| compound | case | theory | remark | result |
|---|---|---|---|---|
| the reaction N(CH3)2* → CH3NCH2* + H* on Si-terminated tetragonal WSi2(112) | - | harmonic transition-state theory on optB88-vdW//rev-vdW-DF2 | the same calculation in rev-vdW-DF2 missed its lab check on barriers; the surface itself rearranges | log10 of the reverse reaction rate per site in s⁻¹ at unit coverages and 300 °C 5.1 |
| reaction Al(CH3)3* + RhF6* → Al(CH3)3F* + RhF5* on the Al/Rh-terminated RhAl(110) surface | - | harmonic transition-state theory on optB88-vdW//rev-vdW-DF2 | the same calculation in rev-vdW-DF2 missed its lab check on barriers; further bonds break past the saddle | log10 of the reverse reaction rate per site in s⁻¹ at unit coverages and 300 °C -20.5 |
| dissociation of adsorbed SiCl2F2 into SiClF2* and Cl* on Si-terminated Mo3Si(110) | - | harmonic transition-state theory on RPBE//rev-vdW-DF2 | DFT didn't follow the whole path | log10 of the reverse reaction rate per site in s⁻¹ at unit coverages and 300 °C 1.2; log10 of the reactive sticking coefficient at 300 °C -12.0 |
| hydrogen transfer from CHCHC* to the Sc/Si-terminated ScSi(010) surface (c < a < b axis convention) to give CHCC* and H* | - | harmonic transition-state theory on RPBE//rev-vdW-DF2 | the program warned about an electronic state | log10 of the reverse reaction rate per site in s⁻¹ at unit coverages and 300 °C 1.7 |
| CH3N* ⟶ CH3* + N* at the Al-terminated (110) facet of γ-phase TiAl | - | harmonic transition-state theory on RPBE//rev-vdW-DF2 | a lower minimum than the products' lies just after the saddle | log10 of the reverse reaction rate per site in s⁻¹ at unit coverages and 300 °C -3.4 |
| loss of a C atom from CHC* to the Al/Sc-terminated Al3Sc(111) surface, leaving CH* + C* | - | harmonic transition-state theory on r2SCAN+rVV10//rev-vdW-DF2 | the same calculation in rev-vdW-DF2 missed its lab check on barriers; an adsorbed atom has sunk below the surface | log10 of the reverse reaction rate per site in s⁻¹ at unit coverages and 300 °C -1.0 |
| elementary step CCCCC* → CCCC* + C* on the Ru/Si-terminated (110) surface of RuSi in the CsCl structure | - | harmonic transition-state theory on optB88-vdW//rev-vdW-DF2 | the same calculation in rev-vdW-DF2 missed its lab check on barriers; the surface itself rearranges | log10 of the reverse reaction rate per site in s⁻¹ at unit coverages and 300 °C -0.6 |
| reaction Rh(cod)(Cp)* → Rh(cyclo[CH2CH2CHCHCH2CHCHCH])(Cp)* + H* on Rh(111) | cod: 1,5-cyclooctadiene | harmonic transition-state theory on RPBE//rev-vdW-DF2 | a bond is so stretched that an adsorbate may be little more than its pieces | log10 of the reverse reaction rate per site in s⁻¹ at unit coverages and 300 °C 3.0 |